compound  space group  case  method  remark  result
Ta  Im-3m  1/2[1-11](110) slip, under 2% tensile biaxial strain in the plane  DFT-r2SCAN  -  length of the slip vector, b 2.920 Å
gas-phase protolysis Ru(C2H5)Cp(CO)2 + HI → Ru(C2H5)I(CO)2 + CpH  -  -  PW6B95-D3(BJ)//ωB97X-D3(BJ)  the same calculation in ωB97M-V missed its lab check on transition metals' reaction enthalpies  reaction enthalpy ΔH_r (298 K) 71.4 kJ/mol
Al(Me-amd)Cl2(a) → AlCl2(a) + Me-amd(a) over Al3Sc(111) with Al/Sc termination  -  Me-amd: N,N'-dimethylacetamidinate  rev-vdW-DF2  this method missed its lab check  transition-state energy relative to the gas-phase reactant -1.11 eV
pristine Ru(0001)  -  F atom (bonded to Ta, and to Ru of the surface; one of 3 alike) of intact adsorbed TaF5, coverage 0.99 per nm²  r2SCAN ΔSCF on r2SCAN+rVV10 geometries  its lab check passed, but had no case like this  fluorine 1s electron binding energy below the Fermi level after calibration against a single experimental peak 684.44 eV